Simulation summary

Q: What does r2SCAN meta-GGA give for the (100) surface of LaRhNiSnAs (P4/nmm) (8.6 Å film)?
A: The surface energy is 1.01 J/m².

In the lab, Al (Fm-3m) shows a mean surface energy of 1.14 J/m² (in ultra high vacuum or helium).
Q: What does BLYP give for the (10-11) face of hcp Al (t_film = 19.6 Å) (remark: doubtful: it includes the strain energy of another functional's geometry)?
A: The surface energy is 0.34 J/m².

Task: estimate the SevenNet-0 (machine-learned potential) result for the (100) face of ErOs2Si2 (I4/mmm, #139) (t_film = 6.2 Å).
Answer: surface energy 1.90 J/m²

Q: What does r²SCAN+rVV10 give for the (010) face of FeSeS (P21/c, #14) (t_film = 11.0 Å)?
A: The surface energy is 1.49 J/m².

Q: What does HISS give for the (110) surface of Sc5Co4Cu (P4/mmm) (4.3 Å film) (remark: doubtful: it includes the strain energy of another functional's geometry)?
A: The surface energy is 1.90 J/m².

Task: estimate the GGA-PBEsol result for the (11-20) face of CdSnS2 (P63mc, #186) (t_film = 6.0 Å).
Answer: surface energy 0.27 J/m²

Q: What does GGA-PBEsol give for the (10-10) face of ZrIrP (P-62m, #189) (t_film = 11.0 Å)?
A: The surface energy is 2.34 J/m².

Task: estimate the PET-OMAD-S (machine-learned potential) result for the (11-20) surface of CaSb (R3m) (4.8 Å film).
Answer: surface energy 0.62 J/m²

Q: What does r2SCAN meta-GGA give for the (100) face of La5Ir2Zn5 (C2/m, #12) (t_film = 17.2 Å)?
A: The surface energy is 0.95 J/m².

Q: What does GGA-PBEsol give for the (101) face of Nb2Co (I4/mcm, #140) (t_film = 3.8 Å)?
A: The surface energy is 2.79 J/m².

Q: What does LDA+SOC give for the (100) face of UPS (P4/nmm, #129) (t_film = 14.8 Å) (remark: doubtful: it includes the strain energy of another functional's geometry)?
A: The surface energy is 1.59 J/m².

Q: What does PET-MAD-S 1.6 (machine-learned potential) give for the (001) face of ScZnSn (Pnma, #62) (t_film = 12.3 Å)?
A: The surface energy is 1.07 J/m².

Q: What does r²SCAN+SOC give for the (11-20) face of Ba2AgAuAs2 (P-6m2, #187) (t_film = 6.8 Å) (remark: doubtful: it includes the strain energy of another functional's geometry)?
A: The surface energy is 0.78 J/m².

Task: estimate the AM05 result for the (110) face of Ti6C3O2 (C2/m, #12) (t_film = 4.3 Å) (remark: doubtful: it includes the strain energy of another functional's geometry).
Answer: surface energy 2.97 J/m²

Task: estimate the HSE06 hybrid DFT result for the (001) surface of TiTa6W5 (Immm) (20.5 Å film) (remark: doubtful: it includes the strain energy of another functional's geometry).
Answer: surface energy 3.11 J/m²

Q: What does r2SCAN meta-GGA give for the (10-10) face of Sc2MnRh3 (P-3m1, #164) (t_film = 11.5 Å)?
A: The surface energy is 2.07 J/m².